Simulation summary

1. Na4Si2As2O3 (space group P321), metal: Na: DFT-r2SCAN reduction potential vs. Na 0.72 V, Na capacity of the first reduction step 103 mAh/g, oxidation potential vs. Na metal 0.83 V, theoretical Na capacity of the first oxidation plateau 62 mAh/g
2. Br6GdNa3 (space group R-3), metal: Na, start: crystal: DFT-r2SCAN (remark: the crystal is unstable) reduction potential vs. Na 1.28 V, oxidation potential vs. Na metal 3.57 V, voltage window width ΔV (vs. Na) 2.29 V